Simulation summary

Calculations on a Cl atom (bonded to Ti of the surface; one of 2 alike) of reacted GaCl3 (split into ClGa (on Ti) and 2 × Cl (on Ti)) on clean (100)-oriented TiN surface (areal coverage of 0.86 per square nanometer) with r2SCAN+rVV10 (remark: other products may be lower) yield a Cl–Ti bond length to the surface of 2.44 angstrom and a vertical offset Δz from the highest non-H atom of the pre-adsorption surface of 2.4 angstrom.